Computed values

[RPBE on rescaled r2SCAN geometries] Cu (Fm-3m), B-C pair (interstitial B and interstitial C), 108-site supercell, 1.56 Å apart, sharing 2 host neighbours, B beside 6 Cu, C beside 6 Cu (remark: not checked against measurements; the lone B has another site of nearly the same energy): binding energy (positive for attraction) = 0.330 eV
[r2SCAN+rVV10] Re adatom on free-standing single-layer hexagonal BN with a four-atom vacancy (one N plus its three nearest neighbours) and 6 O-substituted rim atoms (remark: this method missed its lab check; a second code binds it more weakly): E_b at the lowest-energy site, relative to the free atom (positive = bound) = 0.32 eV, ΔE_TS for atom permeation, referenced to the gas-phase atom = 1.07 eV